At the LAK on r²SCAN geometries level, an H atom (neighbours Ga at 1.63 Å (which has 4 O), In at 1.91 Å (5 O); nearest O at 2.32 and 2.42 Å) at interstitial H (charge -1; as H on metal; nearest metals Ga at 1.6 Å, In at 1.9 Å, Ga at 2.7 Å, Zn at 3.1 Å and Ga at 3.2 Å) in amorphous oxide with a metal composition of In:Ga:Zn = 2:2:1 (remark: such values missed their lab check, which had only other elements; a learned potential made the glass; usually not the lowest form at this charge) shows a quadrupole coupling C_Q of ²H of 0.089 MHz and a field-gradient asymmetry η of 0.08.
At the DFT (r2SCAN) level, an H atom (of a hydroxyl; nearest O at 0.987 and 1.77 Å; its O has Ga at 1.89 Å (which has 4 O), In at 2.25 Å (6 O)) at interstitial H (charge -1; as a hydroxyl; nearest metals Ga at 2.5 Å, Ga at 2.7 Å, In at 2.8 Å, Ga at 3.2 Å and Zn at 3.2 Å) in non-crystalline InGaZnO4 (remark: such values missed their lab check, which had only other elements; a learned potential made the glass; it may ionize in a larger cell; metals trap two of the electrons, and in HSE06 such forms are almost never as stable as charge +1; includes a lasting rearrangement of the glass) shows a quadrupole coupling C_Q of ²H of 0.227 MHz and a field-gradient asymmetry η of 0.06.
At the HSE06 on r²SCAN geometries level, an H atom (of a hydroxyl; nearest O at 0.966 and 2.52 Å; its O has In at 2.21 Å (which has 5 O), In at 2.26 Å (6 O), In at 2.37 Å (6 O)) at interstitial H (charge +1; as a hydroxyl; nearest metals Ga at 2.7 Å, In at 2.8 Å, In at 2.8 Å, In at 2.8 Å and Zn at 2.9 Å) in amorphous In-Ga-Zn oxide (In:Ga:Zn = 3:1:2) (remark: such values missed their lab check, which had only other elements; a learned potential made the glass; includes a lasting rearrangement of the glass) shows a quadrupole coupling C_Q of ²H of 0.306 MHz and a field-gradient asymmetry η of 0.01.
According to HSE06 on r²SCAN geometries, an H atom (of a hydroxyl; nearest O at 0.996 and 1.60 Å; its O has Zn at 2.12 Å (which has 5 O), In at 2.24 Å (6 O), In at 2.31 Å (6 O)) at interstitial H (charge -1; as a hydroxyl; nearest metals In at 2.3 Å, In at 2.5 Å, Zn at 2.5 Å, In at 2.6 Å and In at 2.8 Å) in amorphous oxide with a metal composition of In:Ga:Zn = 4:2:3 (remark: such values missed their lab check, which had only other elements; a learned potential made the glass; metals trap two of the electrons, and in HSE06 such forms are almost never as stable as charge +1) has a quadrupole coupling C_Q of ²H of 0.194 MHz and a field-gradient asymmetry η of 0.08.
At the HSE06 on r²SCAN geometries level, an H atom (of a hydroxyl; nearest O at 0.973 and 2.26 Å; its O has Ga at 1.95 Å (which has 5 O), Ga at 1.99 Å (6 O), Zn at 2.38 Å (5 O)) at an O vacancy holding two H (charge +2; as one H on metal and a hydroxyl; the missing O was bonded to 4 In; nearest metals In at 2.0 Å, In at 2.3 Å, In at 2.4 Å, In at 2.7 Å and In at 3.6 Å) in amorphous oxide with a metal composition of In:Ga:Zn = 2:1:1 (remark: such values missed their lab check, which had only other elements; a learned potential made the glass) shows a quadrupole coupling C_Q of ²H of 0.273 MHz and a field-gradient asymmetry η of 0.04.
According to LAK on r²SCAN geometries, an H atom (neighbours Ga at 1.60 Å (which has 3 O), Ga at 2.12 Å (4 O); nearest O at 2.48 and 2.58 Å) at interstitial H (charge -1; as H on metal; nearest metals Ga at 1.6 Å, Ga at 2.1 Å, Zn at 2.9 Å, Ga at 3.2 Å and Ga at 3.2 Å) in amorphous oxide with a metal composition of In:Ga:Zn = 2:1:2 (remark: such values missed their lab check, which had only other elements; a learned potential made the glass; usually not the lowest form at this charge) has a quadrupole coupling C_Q of ²H of 0.080 MHz and a field-gradient asymmetry η of 0.08.
According to DFT (r2SCAN), an H atom (neighbours Zn at 1.66 Å (which has 3 O), Zn at 1.68 Å (4 O); nearest O at 2.66 and 2.73 Å) at an O vacancy holding two H (charge 0; as two H on metals; the missing O was bonded to 2 Ga and 1 Zn; nearest metals Ga at 1.8 Å, Zn at 2.0 Å, Zn at 2.5 Å, Zn at 2.6 Å and Zn at 3.5 Å) in amorphous Ga-Zn-O with Ga:Zn = 1:2 (remark: such values missed their lab check, which had only other elements; a learned potential made the glass; includes a lasting rearrangement of the glass) has a quadrupole coupling C_Q of ²H of 0.055 MHz and a field-gradient asymmetry η of 0.65.
According to LAK on r²SCAN geometries, an H atom (neighbours Zn at 1.65 Å (which has 3 O), In at 1.84 Å (4 O); nearest O at 2.59 and 2.67 Å) at interstitial H (charge -1; as H on metal; nearest metals Zn at 1.7 Å, In at 1.8 Å, Zn at 2.6 Å, Zn at 3.1 Å and Ga at 3.2 Å) in amorphous oxide with a metal composition of In:Ga:Zn = 5:1:3 (remark: such values missed their lab check, which had only other elements; a learned potential made the glass; usually not the lowest form at this charge) has a quadrupole coupling C_Q of ²H of 0.066 MHz and a field-gradient asymmetry η of 0.48.
According to DFT (r2SCAN), an H atom (neighbours Ga at 1.69 Å (which has 4 O), Ga at 1.93 Å (4 O), In at 2.42 Å (5 O); nearest O at 2.60 and 2.64 Å) at an O vacancy holding one H (charge +1; as H on metal; the missing O was bonded to 2 In and 2 Ga; nearest metals Ga at 1.8 Å, Ga at 2.0 Å, In at 2.3 Å, In at 2.4 Å and Ga at 3.4 Å) in amorphous oxide with a metal composition of In:Ga:Zn = 4:1:1 (remark: such values missed their lab check, which had only other elements; a learned potential made the glass) has a quadrupole coupling C_Q of ²H of 0.055 MHz and a field-gradient asymmetry η of 0.22.
At the LAK on r²SCAN geometries level, an H atom (neighbours Ga at 1.69 Å (which has 3 O), Ga at 1.73 Å (4 O); nearest O at 2.50 and 2.56 Å) at an O vacancy holding two H (charge 0; as two H on metals; the missing O was bonded to 3 Ga; nearest metals Ga at 1.6 Å, Ga at 2.0 Å, Ga at 2.1 Å, Ga at 3.5 Å and Ga at 3.5 Å) in amorphous Ga-Zn-O with Ga:Zn = 5:1 (remark: such values missed their lab check, which had only other elements; a learned potential made the glass) shows a quadrupole coupling C_Q of ²H of 0.071 MHz and a field-gradient asymmetry η of 0.26.